Computed values

crystal; functional; remark; result
I41/amd LuPO4(110) on R-3m CuInO2(01-12), fit 2; r2SCAN+rVV10; -; "work of separation per unit area 0.821 J/m2; shortest film–substrate distance 2.22 Å; interface dipole potential -0.0242 eV"
tetragonal ZnSiAs2(110) grown on cubic CuCl(110); r2SCAN+rVV10; -; "work of separation per unit area 0.864 J/m2; shortest film–substrate distance 2.25 Å; interface dipole potential 0.112 eV"
cubic NaBr(110) grown on rhombohedral NaErS2(10-14); r2SCAN+rVV10; -; "work of separation per unit area 0.381 J/m2; shortest film–substrate distance 2.99 Å; interface dipole potential -0.321 eV"
orthorhombic Cr3C(011) grown on tetragonal BiOF(001); r2SCAN+rVV10; this method failed a lab check: work of separation; work of separation per unit area 1.62 J/m2